Computed values

At the r2SCAN level, Ti<sub>5</sub>Cu<sub>6</sub>Al in #71 shows a longest center-to-vertex distance in the Ti coordination polyhedron of 3.229 Å.